According to rev-vdW-DF2, InGa5N5As (space group No. 156) has an electronic density of states near the Fermi level (within about 0.4 eV) of 0.122 states/eV per atom.

According to B1WC, C7H5P (space group No. 7) has a theoretical energy gap of 3.93 eV.